DFT results

## Si DB with three O nearest neighbours near the Si(001)/SiO2 interface (model #3), 3.6 Å into the amorphous SiO2 from interface 2, total charge 0, reaction: Si-H + HCl → Si-Cl + H2
HSE06 + transition-state theory with a kT/h prefactor results
remark: one path at one site in one model; not checked against measurements
base-10 logarithm of the zero-point-corrected forward rate in s⁻¹ at 125 °C: -7.2
base-10 logarithm of the zero-point-corrected forward rate in s⁻¹ at 400 °C: 1.2
log10 of the reverse-reaction rate per second with zero-point vibrational energy correction, 125 °C: -13.0
log10 of the reverse-reaction rate per second with zero-point vibrational energy correction, 400 °C: -2.2

## amorphous SiO2 at a free-OH density of 1.4 nm⁻², ligand transfer O* + COF2 → O-COF* + F*, which hands F to a top Si atom (originally bonded to 4 O), surface unit cell of 1.45 nm²
ωB97M-V//r2SCAN+rVV10 results
remark: not checked against measurements; one patch of a glass that a learned potential made; the site is in a strained three-membered ring; the surface is metastable, as it has a lower form
adsorption energy of the unreacted molecule (negative = exothermic): -0.37 eV
reaction energy referenced to the separated reactants: -2.22 eV

## amorphous Sc2O3, reaction Sc-O + HF → Sc-F + H-O of one molecule with one Sc-O bond, at one 2.06 Å bond picked for a low transition state, with the attacked Sc bonded to 6 O, and the leaving O to 4 Sc at angles of 98°, 103° and 145° to the bond, before the molecule comes
r2SCAN+rVV10 results
remark: a learned potential made the glass
QTAIM charge of the attacked Sc center: 2.10 e
Bader charge of the leaving oxygen: -1.38 e

## wurtzite GaN (P63mc), P on N's site next to a vacancy of Ga, net spin 1 μB at charge -2 and 0 μB at charge -3
DD-r2SCAN results
remark: the same atoms are lower as another defect; such values missed their lab check
vertical emission energy for radiative electron capture at charge state -2: 0.09 eV
vertical absorption energy for exciting an electron from the defect at charge -3 to the conduction band: 1.08 eV
vertical emission energy for recombination of a valence band hole with the defect in charge state -3: 2.61 eV
vertical optical ionization energy, hole to the valence band, initial charge state -2: 3.60 eV

## hexagonal CSi (#186), B in an interstitial site at the C core of the sessile vacancy-type Frank partial, polytype 4H, Burgers vector b = 1/4[0001], line sense ⟨11-20⟩, fault lying in (0001), best core structure located, defects 12.3 Å apart along the core
dielectric-dependent r2SCAN hybrid on r2SCAN geometries results
remark: the same calculation in r2SCAN missed its lab check in Si; the clean core has a lower form, which was corrected for; the core shifts or is rebuilt, so it depends on the defects' spacing
binding energy to the dislocation (positive = attractive) for a mid-gap Fermi level, charge state 0 at the core and +1 in the bulk: 5.75 eV

## CO adsorbed on Al-terminated RuAl(100) precovered with 11.2 CO per nm², 1.07 nm² surface supercell
optB88-vdW//rev-vdW-DF2 results
remark: the same calculation in rev-vdW-DF2 missed its lab check on clean surfaces; it binds differently on the clean surface
adsorption energy relative to that on the clean surface (positive = destabilized): 0.76 eV

## CH3CHCH adsorbed on Al/Cu-terminated η2-CuAl(001) (axes b < c < a)
r2SCAN+rVV10//rev-vdW-DF2 results
remark: the same calculation in rev-vdW-DF2 missed its lab check
E_f (vs. CH4(g), H2(g)): 2.85 eV

## Zn→Al substitution (Zn in place of Al) at the Σ3 (112)[1-10] symmetric tilt GB in CsCl-structure RhAl, most compressed Al substitutional site, solute coverage 1/0.87 nm⁻²
DFT (r2SCAN) results
remark: not checked against measurements
segregation energy from substitutional solution in the RhAl bulk (negative when the solute is bound): 0.16 eV

## zinc-blende InP (F-43m), Mg on In's site next to Sn on In's site, charge 0, atom: Sn with 4 P at 2.50 to 2.53 Å, part of the defect
r2SCAN ΔSCF results
remark: such values missed their lab check, which had only other elements; one k-point can split like atoms by about 0.3 eV
Sn 3d core-level shift with respect to Sn_In in the +1 charge state: -0.27 eV
Sn 3d BE shift due to initial-state effects, relative to the Sn-on-In defect at q = +1: -0.28 eV
final-state contribution to the Sn 3d core-level shift relative to Sn on the In site in charge state +1: 0.01 eV

## second transition state in the aqueous cleavage of the Si-Si bond of Si(OH)3-Si(SiH3)2GeH3 (a cluster model of SiGe) by HF2⁻, 3 further explicit waters, etchant at 1 mol/L, associative path; at this point: Si-Si breaks
ωB97M-V/SMD//B3LYP-D4 results
WBI of the Si–Si bond to the leaving group: 0.48
IAO partial charge of the central Si: 1.78 e
IAO charge on the leaving Si: -0.42 e

## LiF (100), ligand transfer F* + WCl6 → Cl* + WFCl5, which hands Cl to a top Li atom (originally bonded to 5 F), surface unit cell of 1.18 nm²
r2SCAN+rVV10 results
bond distance of the new Cl–Li bond in the final state: 2.37 angstrom

## a shorted capacitor of polar (Pca21) HfO2 (001) between Mo(110) electrodes, 8 cation planes thick, bcc Mo strained to fit the film, abrupt single-domain model, polarization counted from cubic fluorite, with 1/2 O added and 1/2 H added for each outermost cation at its top interface, polarized away from the top interface
LDA on r2SCAN+rVV10 geometries results
remark: not checked against measurements
Ez in the film (+z along the out-of-plane polarization): 2.4 MV/cm

## bare α-Al2O3(1-102), F atom (bonded to Al of the surface; accepting an H bond from O) of reacted HF (split into F (on Al) and H (on O)), coverage 0.82 per nm²
HSE06 ΔSCF on r2SCAN+rVV10 geometries results
remark: not checked against measurements; other products may be lower
F 1s binding energy shift relative to F bonded to H in gas-phase HF: -4.71 eV

## beta-Ga2O3 (C2/m), Be on Ga's site next to Ti on Ga's site, charge 0, at a 4-fold site of Ga and a 6-fold site of Ga, C1 symmetry, atom: the defect's Be, with 4 O as neighbours
DFT (r2SCAN) results
on-site force constant along the stiffest axis (all other atoms fixed): 17.5 eV/Å²
middle eigenvalue of the on-site force-constant matrix with all other atoms held fixed: 12.1 eV/Å²
lowest eigenvalue of the single-atom Hessian (all other atoms frozen): 5.33 eV/Å²

## the aqueous cleavage of the Si-N bond of Si(OPO(OH)2)(OH)2-NHSiH3 (a cluster model of nitride in phosphoric acid) by H2PO4⁻, 3 further explicit waters, etchant at 1 mol/L, associative path
PBE0-D3(BJ)/SMD//B3LYP-D4 results
remark: this method missed its lab check; the change with temperature is unreliable; ωB97M-V's Si-N barriers are far below those from measured etch rates
log10 of the per-bond transition state theory rate in s⁻¹ at 80 °C in 1 M etchant: 7.0
log10 of the per-bond transition state theory rate in s⁻¹ at 160 °C in 1 M etchant: 7.9

## adatom on Mo(110), added Mo atom (originally bonded to 4 Mo) carrying 5 CO, surface unit cell of 1.75 nm²
r2SCAN+rVV10 results
remark: a ligand lies nearer to the terrace than to the adatom; a state may be metastable
minimum Mo-surface bond length: 2.67 angstrom
number of remaining Mo–surface bonds: 4